Pd, ε_[111] = -0.8%, uniaxial by DFT-r2SCAN → computed band gap 0.00 eV [expt.: unstrained Pd (Fm-3m): band gap 0 eV (a metal, no gap)]
tetragonal LiCa2PSe (P4/mmm, #123) by DD-r²SCANH → computed band gap 2.60 eV
ottemannite Sn2S3 (Pnma, #62), -0.5% biaxial strain parallel to (001) by SCAN+rVV10 → computed band gap 0.80 eV [expt.: unstrained Sn2S3 (Pnma): band gap 1.1 eV (single crystal, 300 K, indirect, XPS and IPES)]
anatase TiO2, uniaxial [001] strain of +1.6%, laterally clamped by DFT-PBEsol → computed band gap 2.15 eV [expt.: unstrained TiO2 (anatase, I41/amd): band gap 3.2 eV (bulk value)]
tetragonal InGaB2N4 (I-42m, #121), uniaxial [001] strain of +1.6%, laterally clamped by DFT-HSE06 → computed band gap 3.12 eV
orthorhombic W2MnCr3 (Amm2, #38) by DFT (LDA) → computed band gap 0.00 eV
Te4As3PI4 (P3m1), +0.8% uniaxial strain along [1-100] by ωB97X → computed band gap 4.78 eV
monoclinic Ag4Ni (C2/m, #12) by SOGGA → computed band gap 0.00 eV
HfSeTe (P3m1), +3.6% uniaxial strain along [11-20], other dimensions held by rVV10 → computed band gap 0.00 eV
rhombohedral Zr3N4 (R-3m, #166), -1.6% biaxial strain parallel to (0001) by DD-RSH-CAM → computed band gap 1.80 eV [expt.: unstrained Zr3N4 (cubic (c-Zr3N4), I-43d): band gap 1.6 eV]
TiMo2Ru (Immm) by HSE12s → computed band gap 0.00 eV
Pt8Co2ZnHg (I4/mmm) by DFT-HSE06 → computed band gap 0.00 eV
RuCu4 (R-3m) by DFT-PBEsol → computed band gap 0.00 eV
tetragonal BePb3S4 (I-42m, #121) by DFT-HSE06 → computed band gap 0.85 eV
rhombohedral GaSb (R-3m, #166), ε_[0001] = +1%, uniaxial by DFT-HSE06 → computed band gap 0.48 eV [expt.: unstrained GaSb (ZnS type, F-43m): band gap 0.7 eV (298 K)]
tetragonal Rb2AuF5 (P4/mmm, #123), cell parameters taken from Rb2CuF5 by DFT-HSE06 → computed band gap 0.00 eV